First-principles data

Bi13O20 in No. 197 | r2SCAN and HSE06 (remark: signs depend on the cell's orientation) | piezoelectric stress coefficient (e14) -0.82 C/m²
BaBeSiO4 in No. 8 | r2SCAN meta-GGA (remark: signs depend on the cell's orientation) | piezoelectric stress coefficient (e11) 0.63 C/m² | piezoelectric stress coefficient (e12) 0.36 C/m² | piezoelectric stress coefficient (e13) -0.16 C/m² | piezoelectric stress coefficient (e15) 0.24 C/m² | piezoelectric stress coefficient (e24) -0.86 C/m² | piezoelectric stress coefficient (e26) -0.64 C/m²
Cs2Ba2(CO3)3 in No. 199 | r2SCAN meta-GGA (remark: signs depend on the cell's orientation) | piezoelectric stress coefficient (e14) 0.01 C/m²
AgCuFe2O4 in No. 187 | r2SCAN+U and HSE06 (remark: signs depend on the cell's orientation) | piezoelectric stress coefficient (e22) 0.00 C/m²
Sr6Ta2O11 in No. 1 | r2SCAN meta-GGA (remark: signs depend on the cell's orientation) | piezoelectric stress coefficient (e11) -0.14 C/m² | piezoelectric stress coefficient (e12) 0.11 C/m² | piezoelectric stress coefficient (e13) 0.06 C/m² | piezoelectric stress coefficient (e14) -0.01 C/m² | piezoelectric stress coefficient (e15) -0.02 C/m² | piezoelectric stress coefficient (e16) -0.10 C/m²
Sb2TeS2 in R3m | r2SCAN+rVV10 and r2SCAN (remark: signs depend on the cell's orientation) | piezoelectric stress coefficient (e15) -0.72 C/m² | piezoelectric stress coefficient (e22) 4.02 C/m² | piezoelectric stress coefficient (e31) -0.23 C/m² | piezoelectric stress coefficient (e33) -0.74 C/m²
stannite Cu2BeSnS4 | r2SCAN meta-GGA (remark: signs depend on the cell's orientation) | piezoelectric stress coefficient (e14) 0.14 C/m² | piezoelectric stress coefficient (e36) 0.03 C/m²
BaAg2SnTe3S in P1 | r2SCAN+rVV10 and r2SCAN (remark: signs depend on the cell's orientation) | piezoelectric stress coefficient (e31) -0.03 C/m² | piezoelectric stress coefficient (e32) 0.09 C/m² | piezoelectric stress coefficient (e33) 0.17 C/m² | piezoelectric stress coefficient (e34) -0.09 C/m² | piezoelectric stress coefficient (e35) 0.07 C/m² | piezoelectric stress coefficient (e36) 0.00 C/m²
Bi14Mo5O36 in No. 5 | r2SCAN meta-GGA (remark: signs depend on the cell's orientation) | piezoelectric stress coefficient (e14) 0.32 C/m² | piezoelectric stress coefficient (e16) 0.19 C/m² | piezoelectric stress coefficient (e21) 0.68 C/m² | piezoelectric stress coefficient (e22) 0.93 C/m² | piezoelectric stress coefficient (e23) 0.35 C/m² | piezoelectric stress coefficient (e25) -0.04 C/m²
ordered Mg0.75Hg0.25O in No. 31 | r2SCAN meta-GGA (remark: signs depend on the cell's orientation) | piezoelectric stress coefficient (e15) -0.51 C/m² | piezoelectric stress coefficient (e24) -0.51 C/m² | piezoelectric stress coefficient (e31) -0.66 C/m² | piezoelectric stress coefficient (e32) -0.71 C/m² | piezoelectric stress coefficient (e33) 1.34 C/m²
Mg2ZnAs2 in No. 156 | r2SCAN meta-GGA (remark: signs depend on the cell's orientation) | piezoelectric stress coefficient (e15) -0.72 C/m² | piezoelectric stress coefficient (e22) -0.01 C/m² | piezoelectric stress coefficient (e31) 0.45 C/m² | piezoelectric stress coefficient (e33) -1.67 C/m²
half-Heusler DyNiSb | r2SCAN meta-GGA (remark: signs depend on the cell's orientation) | piezoelectric stress coefficient (e14) 0.35 C/m²
CaBi2ZrO6 in No. 146 | r2SCAN meta-GGA (remark: signs depend on the cell's orientation) | piezoelectric stress coefficient (e11) -0.50 C/m² | piezoelectric stress coefficient (e14) -0.94 C/m² | piezoelectric stress coefficient (e15) -2.11 C/m² | piezoelectric stress coefficient (e22) -2.21 C/m² | piezoelectric stress coefficient (e31) -3.08 C/m² | piezoelectric stress coefficient (e33) -2.17 C/m²
Cu2GaBSe4 in No. 82 | r2SCAN meta-GGA (remark: signs depend on the cell's orientation) | piezoelectric stress coefficient (e14) -0.03 C/m² | piezoelectric stress coefficient (e15) 0.01 C/m² | piezoelectric stress coefficient (e31) -0.05 C/m² | piezoelectric stress coefficient (e36) 0.10 C/m²
MnTiV2O6 in No. 1 | r2SCAN+U and HSE06 (remark: signs depend on the cell's orientation) | piezoelectric stress coefficient (e21) -0.42 C/m² | piezoelectric stress coefficient (e22) -0.31 C/m² | piezoelectric stress coefficient (e23) -0.07 C/m² | piezoelectric stress coefficient (e24) -1.13 C/m² | piezoelectric stress coefficient (e25) -0.57 C/m² | piezoelectric stress coefficient (e26) -0.41 C/m²
Ni2VO3(PO4) in No. 8 | r2SCAN+U and HSE06 (remark: signs depend on the cell's orientation) | piezoelectric stress coefficient (e11) 1.31 C/m² | piezoelectric stress coefficient (e12) -0.12 C/m² | piezoelectric stress coefficient (e13) -0.04 C/m² | piezoelectric stress coefficient (e15) -0.40 C/m² | piezoelectric stress coefficient (e24) -0.19 C/m² | piezoelectric stress coefficient (e26) -0.05 C/m²
NiAsO3 in No. 1 | r2SCAN+U and HSE06 (remark: signs depend on the cell's orientation) | piezoelectric stress coefficient (e31) 0.11 C/m² | piezoelectric stress coefficient (e32) -0.32 C/m² | piezoelectric stress coefficient (e33) -0.47 C/m² | piezoelectric stress coefficient (e34) -0.27 C/m² | piezoelectric stress coefficient (e35) 0.12 C/m² | piezoelectric stress coefficient (e36) 0.19 C/m²
CuGaAl4Se8 in P-42m | r2SCAN meta-GGA (remark: signs depend on the cell's orientation) | piezoelectric stress coefficient (e14) -0.08 C/m² | piezoelectric stress coefficient (e36) -0.07 C/m²
Y3Au3Bi4 in No. 220 | r2SCAN+rVV10 and r2SCAN (remark: signs depend on the cell's orientation) | piezoelectric stress coefficient (e14) -0.78 C/m²
In2Te2Se in No. 9 | r2SCAN+rVV10 and r2SCAN (remark: signs depend on the cell's orientation) | piezoelectric stress coefficient (e31) -0.11 C/m² | piezoelectric stress coefficient (e32) -0.15 C/m² | piezoelectric stress coefficient (e33) 0.07 C/m² | piezoelectric stress coefficient (e35) -0.03 C/m²
BaBe(PO4)F in No. 9 | r2SCAN meta-GGA (remark: signs depend on the cell's orientation) | piezoelectric stress coefficient (e11) 0.62 C/m² | piezoelectric stress coefficient (e12) 0.42 C/m² | piezoelectric stress coefficient (e13) 0.23 C/m² | piezoelectric stress coefficient (e15) -0.04 C/m² | piezoelectric stress coefficient (e24) 0.04 C/m² | piezoelectric stress coefficient (e26) 0.20 C/m²
WMo3Se4S4 in P3m1 | r2SCAN+rVV10 and r2SCAN (remark: signs depend on the cell's orientation) | piezoelectric stress coefficient (e15) 0.00 C/m² | piezoelectric stress coefficient (e22) 0.04 C/m² | piezoelectric stress coefficient (e31) 0.00 C/m² | piezoelectric stress coefficient (e33) 0.00 C/m²
monoclinic Nb12WO33 | r2SCAN meta-GGA (remark: signs depend on the cell's orientation) | piezoelectric stress coefficient (e14) -0.05 C/m² | piezoelectric stress coefficient (e16) -0.07 C/m² | piezoelectric stress coefficient (e21) 0.27 C/m² | piezoelectric stress coefficient (e22) -1.50 C/m² | piezoelectric stress coefficient (e23) 0.11 C/m² | piezoelectric stress coefficient (e25) -0.14 C/m²
NaLa(CO3)2 in No. 26 | r2SCAN meta-GGA (remark: signs depend on the cell's orientation) | piezoelectric stress coefficient (e15) -0.09 C/m² | piezoelectric stress coefficient (e24) 0.03 C/m² | piezoelectric stress coefficient (e31) -0.17 C/m² | piezoelectric stress coefficient (e32) 0.07 C/m² | piezoelectric stress coefficient (e33) 0.08 C/m²
Na2MnSiO4 in No. 7 | r2SCAN+U and HSE06 (remark: signs depend on the cell's orientation) | piezoelectric stress coefficient (e31) -0.02 C/m² | piezoelectric stress coefficient (e32) -0.01 C/m² | piezoelectric stress coefficient (e33) 0.00 C/m² | piezoelectric stress coefficient (e35) 0.31 C/m²
epsilon-VO(PO4) in Cc | r2SCAN meta-GGA (remark: signs depend on the cell's orientation) | piezoelectric stress coefficient (e31) 0.15 C/m² | piezoelectric stress coefficient (e32) 0.07 C/m² | piezoelectric stress coefficient (e33) 0.80 C/m² | piezoelectric stress coefficient (e35) 0.40 C/m²
Cd3TeS2 in No. 43 | r2SCAN+rVV10 and r2SCAN (remark: signs depend on the cell's orientation) | piezoelectric stress coefficient (e15) -0.24 C/m² | piezoelectric stress coefficient (e24) 0.25 C/m² | piezoelectric stress coefficient (e31) -0.21 C/m² | piezoelectric stress coefficient (e32) 0.24 C/m² | piezoelectric stress coefficient (e33) 0.02 C/m²
MnCrNbO6 in P42nm | r2SCAN+U and HSE06 (remark: signs depend on the cell's orientation) | piezoelectric stress coefficient (e15) -0.47 C/m² | piezoelectric stress coefficient (e31) -0.15 C/m² | piezoelectric stress coefficient (e33) 0.19 C/m²
Ca6Ni5O15 in No. 4 | r2SCAN+U and HSE06 (remark: signs depend on the cell's orientation) | piezoelectric stress coefficient (e34) -0.04 C/m² | piezoelectric stress coefficient (e36) 0.00 C/m²
beta-LiAsSe2 | r2SCAN meta-GGA (remark: signs depend on the cell's orientation) | piezoelectric stress coefficient (e11) -0.23 C/m² | piezoelectric stress coefficient (e12) 0.00 C/m² | piezoelectric stress coefficient (e13) 0.10 C/m² | piezoelectric stress coefficient (e15) -0.02 C/m² | piezoelectric stress coefficient (e24) -0.24 C/m² | piezoelectric stress coefficient (e26) -0.09 C/m²
Ce(HCO2)3 in No. 160 | r2SCAN+U and HSE06 (remark: signs depend on the cell's orientation) | piezoelectric stress coefficient (e15) -0.18 C/m² | piezoelectric stress coefficient (e22) 0.18 C/m² | piezoelectric stress coefficient (e31) -0.06 C/m² | piezoelectric stress coefficient (e33) -0.39 C/m²
ZnGa2SeS3 in No. 1 | r2SCAN meta-GGA (remark: signs depend on the cell's orientation) | piezoelectric stress coefficient (e11) 0.03 C/m² | piezoelectric stress coefficient (e12) 0.01 C/m² | piezoelectric stress coefficient (e13) 0.01 C/m² | piezoelectric stress coefficient (e14) -0.09 C/m² | piezoelectric stress coefficient (e15) -0.04 C/m² | piezoelectric stress coefficient (e16) 0.01 C/m²